Calculated properties

- monoclinic HfO2(010) between W(110) electrodes, W atom (bonded to 1 O at 2.31 Å and 8 W at 2.67 to 3.33 Å; 2.7 Å from the defect's centre; 0.3 Å outside the electrode's outer plane) at Si on Hf's site (2.8 Å into the monoclinic HfO2(010) from the electrode's outer plane) in a stack: LAK ΔSCF on r2SCAN geometries (remark: atoms' shifts narrowly missed their lab check; one small model of the interface; includes a wider rearrangement of the stack; atoms move off their sites) core-level W 4f7/2 binding energy (from the Fermi level, calibrated to one measured line) 31.30 eV, core-level W 4f binding-energy shift (relative to the mean line inside the electrode without the defect) 0.23 eV
- rhombohedral bismuth telluride (R-3m, no. 166), Ba on the Bi site: DD-RSH-CAM (remark: this method missed its lab check) highest stable charge 0.00 e, lowest stable charge -1 e